K2SnPbF6 (space group Pm); DFT (LDA) (remark: doubtful: the cell and its end members may not have kept one structure); formation energy referenced to the P21/m phases of KSnF3 and KPbF3: 1.396 meV atom⁻¹